Computed values

| compound | case | theory | remark | stable charge across the gap of Si0.75Ge0.25 [e] |
|---|---|---|---|---|
| C on Si's site near the interface of SiO2 on Si0.75Ge0.25(001) strained to Si | interface 1, depth 1.1 Å into a-SiO$_2$, 4 oxygen neighbors | TASK | one site in one model; shallow levels aren't counted | 0.00 |